First-principles data

Calculations on the ZrNb₃Cr₂Mn₆(001) surface (Cm, #8) with r²SCAN yield a surface energy γ of 2.32 J/m². With r²SCAN, we obtain for the MnCo₃(111) surface (P4/mmm, #123) a surface energy γ of 2.44 J/m². Calculations on the LiCdBi(101) surface (Pnma, #62) with r²SCAN+rVV10 (remark: perhaps lowered by a distortion) yield a surface energy γ of 0.43 J/m². With r²SCAN, we obtain for the Mn₂PdGa₈(110) surface (P4/mmm, #123) a surface energy γ of 1.10 J/m². With r²SCAN+rVV10, we obtain for the PdS₂O₇(001) surface (I4/m, #87) a surface energy γ of 0.42 J/m². With r²SCAN, we obtain for the GaSbSe(001) surface (Pm, #6) (remark: perhaps lowered by a distortion) a surface energy γ of 0.29 J/m². With r²SCAN, we obtain for the Th₁₀Hf₅TiO₃₂(411) surface (P2, #3) a surface energy γ of 1.20 J/m². With r²SCAN, we obtain for the (20-1) surface of K8Ag2MoS8 (Cc) (remark: perhaps lowered by a distortion) a surface energy γ of 0.22 J/m². Calculations on the Ti₂NbSn(201) surface (P4₂/mmc, #131) with r²SCAN yield a surface energy γ of 1.79 J/m². Calculations on the Ti₄Al₂N(011̄2) surface (P3̄m1, #164) with r²SCAN yield a surface energy γ of 1.83 J/m². With r²SCAN, we obtain for the (113) surface of Fe6AlGe (P4/mmm) a surface energy γ of 2.09 J/m². Calculations on the (210) surface of CoNi (Pnma) with GGA-PBEsol yield a surface energy γ of 2.66 J/m². With r²SCAN+U+rVV10, we obtain for the FeMoCl₆(101̄0) surface (P3̄1m, #162) a surface energy γ of 0.11 J/m². With r²SCAN+rVV10, we obtain for the CsBaBi(100) surface (Pnma, #62) a surface energy γ of 0.37 J/m². Calculations on the TaW₄C₅(071) surface (Amm2, #38) with r²SCAN yield a surface energy γ of 3.72 J/m². Calculations on the GaTi₄SbO₁₂(201) surface (P2/m, #10) with r²SCAN (remark: may be polar) yield a surface energy γ of 0.95 J/m². Calculations on the Y₂RhSb(001) surface (Pnma, #62) with r²SCAN yield a surface energy γ of 0.98 J/m². With r²SCAN, we obtain for the Bi₂O₃(100) surface (P4̄2₁c, #114) a surface energy γ of 0.39 J/m². Calculations on the HfW₄C₅(101̄1) surface (P6₃/mmc, #194) with r²SCAN yield a surface energy γ of 3.42 J/m². Calculations on the (20-23) surface of HfNbMn3Ga (P63mc) with r²SCAN yield a surface energy γ of 2.26 J/m². Calculations on the (0001) surface of Sb2Te3 (R-3m) with r²SCAN+rVV10 yield a surface energy γ of 0.16 J/m². With GGA-PBEsol, we obtain for the ZrNb₃Mn₄Sb₄(221) surface (P4̄3m, #215) a surface energy γ of 1.84 J/m². With r²SCAN, we obtain for the Pd₂TiO₆(111) surface (P4₂/mnm, #136) (remark: may be polar) a surface energy γ of 1.49 J/m². With GGA-PBEsol, we obtain for the TiAs(202̄1) surface (P6₃/mmc, #194) a surface energy γ of 1.39 J/m².